Simulation summary

Formula & Symmetry & Functional & ρ [g/cm3] & Average nearest-neighbor distance [Å] & Lattice parameter a [Å] & Mean distance d$_{avg}$ of the 12 nearest atoms from the Au site [Å] \\
\hline
NbAu$_7$ & Fm$\bar{3}$m & r2SCAN meta-GGA & 17.30 & 2.923 & 8.267 & 2.923 \\